Te8O (C2)
functional: DFT (PBEsol)
average distance from the O site to its 2 nearest neighbors: 2.058 angstrom